First-principles data

LAK on r2SCAN geometries predicts that an O atom (bonded to 2 In and 1 Zn; 3.55 Å from the defect) at interstitial H (charge -1; as a hydroxyl; nearest metals Ga at 2.5 Å, Zn at 2.5 Å, In at 2.7 Å, Zn at 3.0 Å and In at 3.1 Å) in amorphous InGaZnO4 of low density (5.24 g/cm³) (remark: such values missed their lab check; a learned potential made the glass; it may ionize in a larger cell; metals trap two of the electrons, and in HSE06 such forms are almost never as stable as charge +1; includes a lasting rearrangement of the glass) has a quadrupole coupling C_Q of ¹⁷O of 5.35 MHz.